First-principles data

tetragonal Ba$_2$YCu$_3$O$_6$, neutral V$_{O}$, Wyckoff position 4i (0, 0.5, 0.12), O-rich limit by r²SCAN => defect formation energy without geometry optimisation 3.53 eV, net moment change 0.0 Bohr magnetons
Y$_{1.5}$In$_{4.5}$WO$_{12}$ [R$\bar{3}$], disordered solid solution by r²SCAN => ΔE$_{mix}$ 9.3 meV/atom, regular-solution coefficient of the mixing energy 0.157 eV per shared site, D$_{calc}$ 7.08 g/cm^3, relative excess volume V^E/V$_{Vegard}$ 0.4 %
monoclinic C$_{13}$H$_{14}$Cl$_2$N$_2$Pb [P2$_1$/m], (001) facet, terminated by 2 H over 2 H and Cl by r2SCAN+rVV10 => γ$_{surf}$ 0.14 J m⁻²
rhombohedral ScI$_3$ (scandium iodide) [R$\bar{3}$], H$_{i}$ by r2SCAN+rVV10 with HSE06 band edges => charge-state transition level (+/-) referenced to the VBM 1.58 eV, charge-state transition level (+/-) under the CBM 1.46 eV
fcc indium, (111) facet, terminated by In over In by r²SCAN => γ$_{surf}$ 0.34 J m⁻² [experiment: In (I4/mmm): mean surface energy 0.63 J/m² (generally measured just below melting point)]
orthorhombic Sr$_2$Sn [Pnma], vanadium dopant on a strontium site, multiplicity 4, Wyckoff letter c, fractional position 0.15, 0.25, 0.57 by r2SCAN with HSE06 band edges => charge-state transition level (+/0) referenced to the VBM 0.09 eV, charge-state transition level (+/0) under the CBM 0.50 eV, charge-state transition level (0/-) referenced to the VBM 0.58 eV, charge-state transition level (0/-) under the CBM 0.02 eV
YPt5Al2 [I4/mmm], (101) surface, ending in half a plane of Y over Pt by r²SCAN => mean tensile surface stress (τ$_{11}$ + τ$_{22}$)/2 3.6 N/m
orthorhombic In$_2$AlN$_3$ [Cmc2$_1$], (310) facet, terminated by N over In, from the bulk band edges by HSE => VBM depth below vacuum 6.05 eV
Gd6FeBi2 [P-62m], (10-10) surface, ending in Gd over Bi by r2SCAN+rVV10 => mean tensile surface stress (τ$_{11}$ + τ$_{22}$)/2 0.3 N/m
cubic HfOS (hafnium oxysulfide) [P2$_1$3], Hf$_{i}$, growth conditions giving the lowest defect formation energy by r2SCAN with HSE06 band edges (remark: further charges may be stable) => formation energy in the +4 charge state with the Fermi level at the valence band maximum -1.80 eV, formation energy in the +3 charge state with the Fermi level at the valence band maximum -0.70 eV, formation energy in the +2 charge state with the Fermi level at the valence band maximum 1.29 eV, formation energy in the +1 charge state with the Fermi level at the valence band maximum 4.18 eV, formation energy in the -1 charge state with the Fermi level at the valence band maximum 11.85 eV, formation energy in the -2 charge state with the Fermi level at the valence band maximum 15.42 eV
tetragonal Tl$_5$Te$_2$Cl [I4/mcm], (101) facet, terminated by half a plane of Tl over Te, Tl, Cl, Tl, Te and 3 Tl, from the bulk band edges by HSE => CBM depth below vacuum 3.57 eV
triclinic BaFe$_2$(P$_2$O$_7$)$_2$ [P$\bar{1}$], (100) facet, terminated by O over half a plane of Ba and P by r2SCAN+U => computed band gap at the surface 2.21 eV
tetragonal SrBi$_2$Ta$_2$O$_9$ (strontium bismuth tantalate) [I4/mmm], (001) facet, terminated by 2 O over Ta, from the bulk band edges by r²SCAN => CBM depth below vacuum 4.11 eV [experiment: SrBi2Ta2O9 (Cmc21): electron affinity 3.4 eV (film, XPS)]
monoclinic HoNbO$_4$ (holmium niobate) [C2/c], (010) facet, terminated by 2 O over Ho, from the bulk band edges by HSE (remark: 4f levels left out) => VBM depth below vacuum 8.50 eV
orthorhombic SrThBr$_6$ [Pmma], La$_{Sr}$, growth conditions giving the lowest defect formation energy by r2SCAN+rVV10 with HSE06 band edges (remark: further charges may be stable; Its formation energy is below zero at every Fermi level, so either the crystal takes up this defect in bulk, or a competing phase that would limit it isn't listed) => formation energy with the Fermi level at midgap -1.41 eV
TmPO4 [I41/amd], (100) surface, ending in O over TmPO2, from the bulk band edges by r²SCAN (remark: 4f levels left out) => CBM depth below vacuum 1.13 eV
rhombohedral RbTmO$_2$ [R$\bar{3}$m] by r2SCAN with HSE06 band edges (remark: only lower bounds) => p-type pinning energy E$_{pin}$(p) − E$_{VBM}$ 0.36 eV, n-type pinning energy below the conduction band minimum 1.46 eV
orthorhombic Cu$_2$CdGeTe$_2$Se$_2$ [Fmm2], V$_{Te}$, growth conditions giving the lowest defect formation energy by r2SCAN+rVV10 with HSE06 band edges (remark: further charges may be stable) => formation energy with the Fermi level at midgap 1.48 eV
monoclinic Hf$_2$RhIrAs$_2$ [Pm], V$_{As}$, 1b (0.62 0.5 0.38), allowed μ$_i$ giving the lowest defect E$_{form}$ by r2SCAN with HSE06 band edges => formation energy with the Fermi level at midgap 3.53 eV
orthorhombic DySI [Pmmn], (001) facet, terminated by I over Dy by r2SCAN+rVV10 => γ$_{surf}$ 0.10 J m⁻²
triclinic Ba$_3$Sb$_2$O$_6$ [P$\bar{1}$], (001) facet, terminated by Ba over Sb, from the bulk band edges by HSE => CBM depth below vacuum 0.47 eV
monoclinic HfO2 [P21/c], Ca on Hf's site next to S on O's site by HSE (remark: Ca_Hf–S_O(+4) may not be converged) => M$_{tot}$ (q = +4) 0 Bohr magnetons
rhombohedral YOF [R-3m], Gd on Y's site by r2SCAN with HSE06 band edges (remark: further charges may be stable; Its formation energy is below zero at every Fermi level, so either the crystal takes up this defect in bulk, or a competing phase that would limit it isn't listed, or that is only the error of Gd's chemical potential) => number of unpaired electrons outside 4f shells in charge state 0 0.00, number of unpaired electrons outside 4f shells in charge state -1 1
orthorhombic Mg$_2$ZnSeS$_2$ [Cmc2$_1$], Li$_{Zn}$ by HSE (remark: further charges may be stable) => charge-state transition level (0/-) referenced to the VBM 0.63 eV, charge-state transition level (0/-) under the CBM 3.18 eV